Calculated properties

With HSE06, we obtain for monoclinic Ga2S2Te (Cc) a computed band gap of 2.7 eV.